Formula	Symmetry	System	Functional	Result
Pd₃CoLa₈	R-3m, rhombohedral	-	SOGGA	density of states within about 0.4 eV of the Fermi level 1.135 states/eV per atom
SnCu₄Au	F-43m, cubic	-	HSEsol	density of states within about 0.4 eV of the Fermi level 0.318 states/eV per atom
AlFe₃	Fm-3m, cubic	substitutional Zr impurity at the Al site, 1/8 substitution	r²SCAN	density of states within about 0.4 eV of the Fermi level 0.714 states/eV per atom; spin polarisation near the Fermi level -49.45 %; net spin moment of the cell 59.26 μB; largest spin moment on one atom 2.734 μB
Nb2AlMo	Fm-3m	-	r²SCAN	density of states within about 0.4 eV of the Fermi level 0.838 states/eV per atom
Y2PtSi3	P6/mmm	As substituting for Si, 1 in 12	GGA-PBEsol	density of states within about 0.4 eV of the Fermi level 0.331 states/eV per atom
AuSr₆Ba₂	Fm-3m, cubic	neutral Ba self-interstitial, 36 atoms/cell	mBEEF	density of states within about 0.4 eV of the Fermi level 1.140 states/eV per atom
D022 Al₃V	I4/mmm, tetragonal	substitutional Re impurity at the vanadium site, 1/9 substitution	r2SCAN+SOC	density of states within about 0.4 eV of the Fermi level 0.288 states/eV per atom
Rh₂BaP₂	I4/mmm, tetragonal	-	LDA	density of states within about 0.4 eV of the Fermi level 0.678 states/eV per atom